DFT results

crystal	symmetry	functional	spectral width of the hyperbolic region [eV]	metric chroma (C*)	lightness in CIE L*a*b* colour space	redness (a*)	b*	lowest plasma energy Ep over electric-field directions [eV]
LiSn	Pmma	DFT-r2SCAN	0.17	3	91	-3	2	4.49
MoSe2S2	R-3	DFT-r2SCAN	0.07	23	62	-3	23	0.14
Y2Cu2In	P4/mbm	DFT-r2SCAN	0.00	6	73	6	0.00	3.35
Ra2Cd6As5	R-3m	r²SCAN+rVV10	0.45	5	68	-2	-5	0.53